Simulation summary

compound & case & theory & remark & result \\
\hline
clean GaP(110) & reaction Zn(CH3)2(g) → ZnCH3* + CH3* (dissociative adsorption; ZnCH3 goes to the P atom and CH3 to the Ga atom) at two bonded surface atoms (bare Ga and bare P), 1.25 nm² cell & r²SCAN+rVV10 & not checked against measurements & E_product − E_separated reactants at the lowest-energy site found -1.57 eV \\
bare Co(0001) facet & reaction OMe* + H* → MeOH (ligand's removal by adsorbed hydrogen; following MeOH → OMe* + H*), in-plane supercell area 0.84 nm² & RPBE//r²SCAN+rVV10 & not checked against measurements & reaction energy with products at infinite separation 0.46 eV; ΔEr to the adsorbed product state, prior to desorption 0.47 eV; ΔE_des of the gaseous product -0.02 eV \\
CC(CF3)O(ads) → CF3CO(ads) + C(ads) on Rh(100) & - & optB88-vdW//rev-vdW-DF2 & not checked against measurements & energy of reaction with all species adsorbed separately -1.12 eV \\
bare β-Si3N4(0001) & reaction ZrCl4 → ZrCl3* + Cl* (dissociative adsorption), A_cell = 1.50 nm² & r²SCAN+rVV10 & not checked against measurements; other bonds change too & ΔE from reactants at infinite separation to product -5.95 eV \\